DFT results

With r2SCAN+rVV10, we obtain for C12H16B2Mg (P21/c) an absolute value of the nuclear quadrupole coupling constant of boron of 3.11 MHz and a highest ν_NQR(B) of 1.56 MHz.

With DFT-r2SCAN, we obtain for TaRu3Al2 (P4/mmm) an absolute value of the nuclear quadrupole coupling constant of aluminum of 1.05 MHz and a highest ν_NQR(Al) of 0.314 MHz.